PBE0@PBE predicts that the (100) surface of ferroelectric orthorhombic ZrO2 (5.3 Å thick film) has a valence band maximum below the vacuum level of 8.89 eV.
rVV10 gives a nanosheet of rhombohedral PbAs2Se2Te2 (space group R-3m) (2 ML) a conduction band minimum below the vacuum level of 4.69 eV.
DFT-LDA predicts that monoclinic Zr2Hf3CN4 (space group Cm) has a density of states within about 0.4 eV of the Fermi energy of 0.274 states/eV per atom.
In experiments on Ga2O3 (C2/m), the electron affinity is 4 eV. HSE06@PBE predicts that the (0001) surface of alpha-Ga2O3 (space group R-3c) (6.7 Å thick film) has a conduction band minimum below the vacuum level of 3.46 eV.
DFT (PBEsol) predicts that substitutional Sr on the Na site (SrNa) (site 2 of 2) in cubic Cd3Na2S4 (space group P-43m) (site fraction 1/8) has a computed widest DOS gap near the Fermi level EF of 1.297 eV and a computed energy of the lowest unoccupied state relative to the highest occupied state of 0.000 eV.
DFT (PBE) predicts that tetragonal NbZrO4 (space group P-4m2) (remark: doubtful) has a density of states within about 0.4 eV of the Fermi energy of 0.510 states/eV per atom.
LDA (VWN) predicts that the (111) surface of L12 TiZn3 (space group Pm-3m) (4.5 Å film) has a computed band gap Eg of 0.00 eV.
DFT (PBE) predicts that the (100) surface of AgCuS (space group Cmcm) (7.8 Å film) (remark: doubtful: it includes the strain energy of another functional's geometry) has a surface energy of 0.18 J/m^2.
DFT (PBE) gives orthorhombic MoW2NbSi8 (space group Cmmm) a density of states within about 0.4 eV of the Fermi energy of 0.231 states/eV per atom.
mBJ predicts that monoclinic Ga2InAlSb4 (space group Pm) has a hole conductivity effective mass (directional harmonic mean) of 0.104 m₀.
PBE+D3(BJ) predicts that a nanosheet of trigonal HfSTe (space group P3m1) (3 ML) has a mean nearest-neighbour distance of 2.652 Å, an out-of-plane distance between the outermost atoms of 15.74 Å and a mean interlayer distance of 6.254 Å.
DFT (PBE) predicts that triclinic HfNF (space group P-1) has a frequency of the lowest Γ-point optical mode (negative values denote imaginary frequencies) of 102.4 cm-1.
PET-OMat-S (machine-learned potential) predicts that trigonal Al3In2ScN6 (space group P31m) has an arithmetic mean of the Voigt and Reuss shear moduli of 73.72 GPa, a Young's modulus (Voigt–Reuss–Hill average) of 190.0 GPa, a maximum zone-centre phonon frequency ω_max of the modelled cell of 694.6 cm-1, an energy relative to the composition-weighted average of InAlN2 and ScAlN2 in their P3m1 forms of 2.687 meV atom⁻¹, a Hill-averaged Poisson ratio of 0.289 and a polycrystalline longitudinal sound velocity of 7.287 km/s.
HSE06@PBE predicts that monoclinic PbSnGe2Se3S (space group Cm) has a computed band gap Eg of 1.25 eV.
PBE+D3(BJ) gives tetragonal Sb2O2BrI (space group P4mm) (remark: doubtful) a hole conductivity effective mass (directional harmonic mean) of 0.576 m₀.
BLYP predicts that substitutional P on the N site (PN) in trigonal W2NbC2N (space group P3m1) (site fraction 1/4) has a density of states within about 0.4 eV of the Fermi energy of 0.200 states/eV per atom.
BLYP gives the (111) surface of cubic Cd3Nb (space group Pm-3m) (4.9 Å thick film) (remark: doubtful: it includes the strain energy of another functional's geometry) a surface energy of 0.70 J/m^2.
GLLB-SC predicts that rhombohedral BiSnSbS4 (space group R3m) has a computed band gap Eg of 1.08 eV.
r2SCAN meta-GGA gives Pt2SSe2Te (space group P3m1) (remark: doubtful) a density of states within about 0.4 eV of the Fermi energy of 0.234 states/eV per atom.
WC gives a neutral vacant I site (VI) in rhombohedral HgCdAsI (space group R3m) (28-atom host supercell, chemical potentials taken from the elemental phases) (remark: doubtful: it includes the strain energy of another functional's geometry) an E_form of 2.20 eV.
DFT-LDA gives a neutral Al vacancy (4-fold site) in Al2NP (space group R3m) (under -1.5% of biaxial strain in the (0001) plane (on the ordered crystal's own axes), 28-atom cell) a computed energy of the lowest unoccupied state relative to the highest occupied state of 0.000 eV.
vdW-DF2 gives the (010) surface of orthorhombic ZnAs (space group Pbca) (11.0 Å thick film) a conduction band minimum below the vacuum level of 4.15 eV.
DFT (PBEsol) gives a thin (110)-oriented layer of Al (around 10 Å in thickness) a work function of 4.01 eV.
HSE06 hybrid DFT predicts that the (001) surface of diamond-cubic Ge (space group Fd-3m) (10.1 Å film, hydrogen-capped) has a computed band gap Eg of 1.81 eV.